Relaxed structures from a DFT study of S on N's site next to Si on B's site in BN (F-43m)

They can include metastable forms, forms that only their symmetry keeps from distorting, and reference structures, such as a clean host or a free molecule. Many lattices were held, and may come from another functional. Learned potentials proposed many of the starting structures, and made any amorphous part.

A supercell with the defect (47 B, 47 N, 1 S and 1 Si atoms), relaxed in r2SCAN:
96
Lattice="7.2196 -3.6098 3.6098 7.2196 -1.8049 -5.4147 0 9.0245 -1.8049" pbc="T T T"
B 7.214 -1.802 -5.405
B 7.225 1.802 -5.426
B 9.02 3.617 -5.437
B 7.219 5.44 -5.445
B 5.404 7.223 -5.428
N 6.326 4.542 -4.556
N 8.104 -0.92 -4.502
N 9.872 0.847 -4.455
N 6.307 0.869 -4.533
N 8.15 2.71 -4.544
N 9.93 4.512 -4.516
N 4.507 6.337 -4.538
N 8.122 6.315 -4.514
N 11.748 2.749 -4.443
B 5.281 1.672 -3.729
B 7.346 3.728 -3.741
B 5.407 5.452 -3.662
B 10.827 -3.605 -3.608
B 9.014 -1.809 -3.608
B 7.214 -0.028 -3.602
B 10.795 -0.004 -3.617
B 9.045 1.767 -3.62
B 12.615 1.806 -3.6
B 10.822 3.604 -3.593
B 9.047 5.43 -3.619
B 3.6 7.225 -3.616
N 4.425 4.612 -2.854
N 11.731 -2.724 -2.7
N 6.314 -0.918 -2.703
N 9.92 -0.934 -2.7
N 13.536 -0.91 -2.707
N 4.476 0.839 -2.724
N 8.131 0.855 -2.683
N 11.723 0.894 -2.709
N 2.722 2.706 -2.694
S 6.325 2.697 -2.712
N 9.918 2.696 -2.705
N 13.531 2.713 -2.713
N 8.161 4.539 -2.719
N 11.723 4.51 -2.707
N 2.692 6.349 -2.712
N 6.319 6.311 -2.706
B 12.629 -3.629 -1.815
B 7.224 -1.816 -1.801
B 10.808 -1.821 -1.827
B 5.411 -0.037 -1.801
B 9.03 -0.038 -1.807
B 12.627 -0.005 -1.83
B 3.574 1.723 -1.782
B 10.821 1.799 -1.817
B 1.798 3.614 -1.787
B 9.032 3.592 -1.805
B 3.567 5.462 -1.808
B 7.271 5.45 -1.797
B 1.798 7.231 -1.796
B 7.333 1.658 -1.664
Si 5.123 3.853 -1.512
N 9.933 -2.713 -0.902
N 4.509 -0.913 -0.901
N 8.132 -0.928 -0.889
N 11.7 -0.919 -0.94
N 6.333 0.831 -0.858
N 2.676 0.858 -0.89
N 9.909 0.89 -0.919
N 0.909 2.707 -0.892
N 8.149 2.686 -0.865
N 9.911 4.497 -0.905
N 2.651 4.566 -0.932
N 0.892 6.329 -0.91
N 4.512 6.351 -0.899
N 4.456 2.449 -0.834
N 6.463 4.605 -0.808
B 3.803 3.867 -0.192
B 10.805 -3.645 -0.007
B 5.412 -1.802 0.01
B 9.04 -1.806 0.011
B 3.597 -0.018 0.015
B 7.231 -0.043 0.03
B 10.796 0.001 -0.041
B 5.394 1.716 0.046
B 1.809 1.809 0.037
B 9.037 1.797 0.022
B 7.257 3.607 0.045
B 5.412 5.451 0.049
N 8.15 -2.69 0.91
N 2.7 -0.91 0.913
N 6.325 -0.921 0.921
N 4.505 0.853 0.942
N 8.123 0.892 0.909
N 6.304 2.698 0.903
N 8.127 4.507 0.929
B 9.013 -3.623 1.821
B 7.231 -1.802 1.823
B 5.406 -0.022 1.822
B 7.215 1.802 1.805
N 6.331 -2.686 2.726

A supercell with the defect (107 B, 107 N, 1 S and 1 Si atoms), relaxed in PBEsol:
216
Lattice="0 10.8294 0 -10.8294 0 0 0 0 10.8294" pbc="T T T"
B -7.208 0.014 0.015
B -3.622 0.012 0.006
B -0.014 0.017 0.014
B -9.022 1.794 0.009
B -5.4 1.795 0.009
B -1.815 1.8 0.007
B -7.181 3.546 0.03
B -3.599 3.606 0.007
B -0.008 3.58 0.008
B -9.007 5.266 0.023
B -5.383 5.404 0.031
B -7.191 7.221 0.048
B -3.602 7.221 0.008
B -5.408 9.028 0.012
B -1.859 9.067 0.012
B -9.021 9.093 0.081
N -9.93 0.907 0.915
N -6.305 0.904 0.914
N -2.717 0.906 0.911
N -8.111 2.678 0.923
N -4.506 2.707 0.91
N -0.91 2.692 0.91
N -9.922 4.445 0.942
N -6.304 4.498 0.918
N -2.697 4.514 0.902
N -8.135 6.307 0.899
N -4.497 6.315 0.917
N -0.871 6.345 0.871
N -6.297 8.123 0.931
N -2.718 8.132 0.911
N -4.513 9.93 0.911
N -8.108 9.973 0.942
N -0.92 9.951 0.92
N -9.927 8.221 1.01
B -9.024 0.023 1.832
B -5.41 0.001 1.813
B -1.814 0.011 1.814
B -7.211 1.795 1.82
B -3.609 1.808 1.811
B -0.007 1.8 1.815
B -9.026 3.577 1.828
B -5.404 3.606 1.815
B -1.803 3.611 1.803
B -10.821 5.422 1.78
B -7.221 5.407 1.808
B -3.594 5.414 1.807
B -9.038 7.235 1.819
B -5.402 7.219 1.82
B -1.788 7.223 1.788
B -7.211 9.035 1.824
B -3.611 9.026 1.813
B -0.011 9.067 1.859
N -8.117 0.908 2.724
N -4.512 0.904 2.713
N -0.911 0.906 2.717
N -9.929 2.689 2.722
N -6.311 2.704 2.714
N -2.709 2.71 2.709
N -8.121 4.502 2.712
N -4.505 4.511 2.71
N -0.902 4.514 2.697
N -9.928 6.318 2.705
N -6.316 6.313 2.71
N -2.698 6.319 2.698
N -8.117 8.128 2.716
N -4.508 8.123 2.715
N -0.911 8.132 2.718
N -6.311 9.932 2.718
N -2.714 9.931 2.714
N -9.931 9.96 2.739
B -7.216 0.005 3.613
B -3.612 0.002 3.612
B -0.006 0.012 3.622
B -9.027 1.797 3.615
B -5.412 1.805 3.613
B -1.811 1.808 3.609
B -7.216 3.603 3.608
B -3.609 3.61 3.609
B -0.007 3.606 3.599
B -9.03 5.409 3.601
B -5.408 5.412 3.605
B -1.807 5.414 3.594
B -7.216 7.221 3.607
B -3.599 7.219 3.599
B -0.008 7.221 3.602
B -9.027 9.034 3.613
B -5.409 9.028 3.61
B -1.813 9.026 3.611
N -9.932 0.903 4.514
N -6.314 0.902 4.515
N -2.713 0.904 4.512
N -8.12 2.693 4.504
N -4.513 2.707 4.513
N -0.91 2.707 4.506
N -9.934 4.503 4.5
N -6.313 4.508 4.509
N -2.709 4.511 4.505
N -8.123 6.314 4.508
N -4.499 6.315 4.499
N -0.917 6.315 4.497
N -9.932 8.124 4.51
N -6.311 8.125 4.506
N -2.715 8.123 4.508
N -8.12 9.936 4.508
N -4.513 9.929 4.513
N -0.911 9.93 4.513
B -9.03 0.006 5.408
B -5.413 0.003 5.413
B -1.813 0.001 5.41
B -7.218 1.798 5.412
B -3.613 1.805 5.412
B -0.009 1.795 5.4
B -9.031 3.577 5.383
B -5.412 3.606 5.412
B -1.815 3.606 5.405
B -7.217 5.408 5.395
B -3.605 5.412 5.408
B -0.031 5.404 5.383
B -9.032 7.217 5.396
B -5.387 7.221 5.387
B -1.82 7.219 5.402
B -7.216 9.045 5.392
B -3.61 9.028 5.409
B -0.011 9.028 5.408
N -8.121 0.894 6.314
N -4.515 0.902 6.314
N -0.914 0.904 6.305
N -9.934 2.675 6.29
N -6.314 2.7 6.314
N -2.714 2.704 6.311
N -8.126 4.471 6.278
N -4.509 4.508 6.313
N -0.918 4.498 6.304
N -9.968 6.303 6.277
N -6.279 6.319 6.279
N -2.709 6.313 6.316
N -8.12 8.148 6.284
N -4.506 8.125 6.311
N -0.931 8.123 6.297
N -9.935 9.942 6.302
N -6.314 9.93 6.314
N -2.718 9.932 6.311
B -9.156 5.271 7.091
B -7.1 7.325 7.1
B -3.613 0.005 7.216
B -0.015 0.014 7.208
B -9.027 1.788 7.209
B -5.412 1.798 7.218
B -1.82 1.795 7.212
B -0.03 3.546 7.181
B -7.215 3.585 7.215
B -3.608 3.603 7.216
B -5.395 5.408 7.217
B -1.808 5.407 7.222
B -3.607 7.221 7.216
B -0.048 7.221 7.191
B -9.041 9.048 7.2
B -5.392 9.045 7.216
B -1.824 9.035 7.211
B -7.219 10.825 7.219
N -10.043 8.211 8.035
N -9.932 0.899 8.117
N -6.314 0.894 8.121
N -2.723 0.908 8.117
N -8.113 2.681 8.113
N -4.504 2.693 8.12
N -0.923 2.678 8.111
N -9.965 4.4 8.052
N -6.278 4.471 8.127
N -2.712 4.502 8.121
S -8.14 6.32 8.14
N -4.508 6.314 8.123
N -0.899 6.307 8.135
N -6.284 8.148 8.12
N -2.716 8.128 8.117
N -8.128 9.922 8.128
N -4.508 9.936 8.12
N -0.942 9.973 8.108
B -9.032 0.007 9.032
B -5.408 0.006 9.03
B -1.832 0.023 9.024
B -7.208 1.788 9.027
B -3.615 1.797 9.027
B -0.009 1.794 9.022
B -9.015 3.56 9.015
B -5.383 3.577 9.031
B -1.828 3.577 9.026
B -0.023 5.266 9.007
B -3.601 5.409 9.03
B -5.396 7.217 9.032
B -1.819 7.235 9.038
B -7.2 9.048 9.041
B -3.613 9.034 9.028
B -0.081 9.093 9.021
B -7.091 5.271 9.156
Si -9.439 7.385 9.439
N -8.117 0.899 9.932
N -4.514 0.903 9.932
N -0.915 0.907 9.93
N -9.927 2.687 9.927
N -6.29 2.675 9.934
N -2.722 2.689 9.929
N -0.942 4.445 9.922
N -4.5 4.503 9.934
N -9.887 5.854 9.887
N -2.705 6.318 9.928
N -4.51 8.124 9.933
N -1.009 8.221 9.927
N -6.302 9.942 9.935
N -9.939 9.958 9.939
N -2.739 9.96 9.931
N -8.052 4.4 9.965
N -6.277 6.303 9.968
N -8.035 8.211 10.043
B -1.78 5.422 10.821
B -10.818 7.488 10.818

A supercell with the defect (107 B, 107 N, 1 S and 1 Si atoms), relaxed in RPBE:
216
Lattice="0 10.8294 0 -10.8294 0 0 0 0 10.8294" pbc="T T T"
B -7.208 0.014 0.015
B -3.622 0.012 0.006
B -0.014 0.017 0.014
B -9.022 1.794 0.01
B -5.4 1.795 0.009
B -1.815 1.8 0.007
B -7.182 3.547 0.029
B -3.599 3.606 0.007
B -0.008 3.581 0.008
B -9.008 5.267 0.023
B -5.384 5.404 0.031
B -7.191 7.22 0.048
B -3.602 7.221 0.008
B -5.408 9.028 0.012
B -1.859 9.067 0.012
B -9.022 9.091 0.08
N -9.93 0.906 0.915
N -6.305 0.904 0.914
N -2.717 0.906 0.911
N -8.111 2.678 0.923
N -4.506 2.707 0.91
N -0.91 2.692 0.91
N -9.922 4.446 0.942
N -6.304 4.498 0.918
N -2.697 4.514 0.903
N -8.136 6.307 0.899
N -4.497 6.314 0.917
N -0.871 6.344 0.871
N -6.297 8.123 0.931
N -2.718 8.131 0.911
N -4.513 9.93 0.912
N -8.108 9.972 0.942
N -0.92 9.951 0.92
N -9.927 8.221 1.011
B -9.024 0.022 1.831
B -5.41 0.001 1.813
B -1.814 0.01 1.814
B -7.212 1.796 1.82
B -3.609 1.808 1.811
B -0.007 1.8 1.815
B -9.026 3.578 1.828
B -5.405 3.606 1.815
B -1.804 3.611 1.804
B -10.822 5.423 1.78
B -7.222 5.407 1.808
B -3.594 5.414 1.807
B -9.038 7.235 1.819
B -5.402 7.219 1.82
B -1.787 7.222 1.787
B -7.211 9.035 1.823
B -3.611 9.026 1.813
B -0.012 9.067 1.859
N -8.117 0.907 2.723
N -4.512 0.904 2.713
N -0.911 0.906 2.717
N -9.929 2.69 2.722
N -6.311 2.704 2.714
N -2.709 2.709 2.71
N -8.121 4.502 2.712
N -4.505 4.511 2.71
N -0.903 4.514 2.697
N -9.928 6.318 2.705
N -6.316 6.313 2.71
N -2.698 6.319 2.698
N -8.117 8.127 2.716
N -4.508 8.123 2.715
N -0.911 8.131 2.718
N -6.311 9.932 2.718
N -2.714 9.93 2.714
N -9.931 9.959 2.74
B -7.216 0.005 3.613
B -3.612 0.002 3.612
B -0.006 0.012 3.622
B -9.027 1.797 3.615
B -5.412 1.805 3.613
B -1.811 1.808 3.609
B -7.216 3.604 3.608
B -3.609 3.61 3.609
B -0.007 3.606 3.599
B -9.03 5.409 3.601
B -5.408 5.412 3.605
B -1.807 5.414 3.594
B -7.216 7.221 3.607
B -3.599 7.219 3.599
B -0.008 7.221 3.602
B -9.027 9.034 3.613
B -5.409 9.027 3.61
B -1.813 9.026 3.611
N -9.932 0.903 4.514
N -6.314 0.902 4.515
N -2.713 0.904 4.512
N -8.12 2.694 4.504
N -4.513 2.707 4.513
N -0.91 2.707 4.506
N -9.934 4.503 4.5
N -6.313 4.508 4.509
N -2.71 4.511 4.506
N -8.123 6.314 4.508
N -4.499 6.315 4.499
N -0.917 6.314 4.498
N -9.932 8.124 4.51
N -6.311 8.124 4.506
N -2.715 8.123 4.508
N -8.12 9.936 4.508
N -4.513 9.929 4.514
N -0.911 9.93 4.513
B -9.03 0.005 5.408
B -5.413 0.003 5.413
B -1.813 0.001 5.41
B -7.218 1.798 5.412
B -3.613 1.805 5.412
B -0.009 1.795 5.4
B -9.031 3.577 5.384
B -5.412 3.606 5.412
B -1.815 3.606 5.405
B -7.217 5.409 5.395
B -3.605 5.412 5.408
B -0.031 5.404 5.384
B -9.032 7.217 5.396
B -5.387 7.221 5.387
B -1.82 7.219 5.402
B -7.216 9.045 5.392
B -3.61 9.027 5.409
B -0.012 9.028 5.408
N -8.121 0.894 6.314
N -4.515 0.902 6.314
N -0.914 0.904 6.305
N -9.934 2.675 6.291
N -6.314 2.7 6.314
N -2.714 2.704 6.311
N -8.126 4.472 6.279
N -4.509 4.508 6.313
N -0.918 4.498 6.304
N -9.967 6.304 6.278
N -6.28 6.319 6.28
N -2.71 6.313 6.316
N -8.12 8.148 6.285
N -4.506 8.124 6.311
N -0.931 8.123 6.298
N -9.935 9.942 6.302
N -6.314 9.93 6.314
N -2.718 9.932 6.311
B -9.155 5.273 7.093
B -7.101 7.324 7.101
B -3.613 0.005 7.216
B -0.015 0.014 7.208
B -9.027 1.788 7.209
B -5.412 1.798 7.218
B -1.82 1.796 7.212
B -0.029 3.547 7.182
B -7.215 3.585 7.216
B -3.608 3.604 7.216
B -5.395 5.409 7.217
B -1.808 5.407 7.222
B -3.607 7.221 7.216
B -0.048 7.22 7.191
B -9.041 9.048 7.2
B -5.392 9.045 7.216
B -1.823 9.035 7.211
B -7.219 10.825 7.219
N -10.041 8.21 8.034
N -9.932 0.899 8.117
N -6.314 0.894 8.121
N -2.723 0.907 8.117
N -8.113 2.681 8.113
N -4.504 2.694 8.12
N -0.923 2.678 8.111
N -9.965 4.4 8.053
N -6.279 4.472 8.126
N -2.712 4.502 8.121
S -8.141 6.321 8.141
N -4.508 6.314 8.123
N -0.899 6.307 8.136
N -6.285 8.148 8.12
N -2.716 8.127 8.117
N -8.128 9.922 8.128
N -4.508 9.936 8.12
N -0.942 9.972 8.108
B -9.032 0.007 9.032
B -5.408 0.005 9.03
B -1.831 0.022 9.024
B -7.209 1.788 9.027
B -3.615 1.797 9.027
B -0.01 1.794 9.023
B -9.015 3.56 9.015
B -5.384 3.577 9.031
B -1.828 3.578 9.026
B -0.022 5.267 9.008
B -3.601 5.409 9.03
B -5.396 7.217 9.032
B -1.819 7.235 9.038
B -7.199 9.048 9.041
B -3.613 9.034 9.027
B -0.08 9.091 9.022
B -7.093 5.273 9.155
Si -9.438 7.386 9.438
N -8.117 0.899 9.932
N -4.514 0.903 9.932
N -0.915 0.906 9.93
N -9.927 2.687 9.927
N -6.29 2.675 9.934
N -2.722 2.69 9.929
N -0.942 4.446 9.923
N -4.5 4.503 9.935
N -9.887 5.857 9.887
N -2.705 6.318 9.928
N -4.51 8.123 9.932
N -1.011 8.221 9.927
N -6.302 9.942 9.935
N -9.939 9.958 9.939
N -2.74 9.959 9.931
N -8.053 4.4 9.965
N -6.278 6.304 9.968
N -8.034 8.21 10.041
B -1.78 5.423 10.822
B -10.808 7.494 10.808
